Si vacancy near the interface of nitrided SiO2 on the polar faces of 4H-SiC, 3.8 Å into the 4H-SiC from interface 2, the C face, (000-1), of 4H-SiC against nitrided SiO2, at a site bonded to 4 C by TASK (remark: one site in one model; the same calculation in HSE06 missed its lab check) -> effective correlation energy U (charge -2) 0.46 eV, effective correlation energy U (charge -3) 0.61 eV
O vacancy close to the GaN(0001)/Al2SiO5 interface, 2.5 Å into the amorphous Al2SiO5 from interface 2, the N face, (000-1), of GaN against Al2SiO5, at a site bonded to 1 Al + 1 Si by HSE (remark: one site in one model; a nearby site is lower; a lower state of another sort isn't counted; not converged with the cell's size; a lower structure may be missing; this method missed its lab check) -> effective correlation energy U (charge +1) -0.34 eV